low-quartz SiO2(0001), bare, siloxane-terminated, surface O atom (bonded to 2 Si, and to Al of the adsorbate; 0.1 Å above the adsorbate-free surface's top heavy atom) beside intact adsorbed AlMe2Cl, areal coverage of 0.70 per square nanometer by r²SCAN on r²SCAN+rVV10 geometries -> ground-state Bader charge of O -1.66 e, Bader charge on core-ionised O, counting the hole's positive charge -0.95 e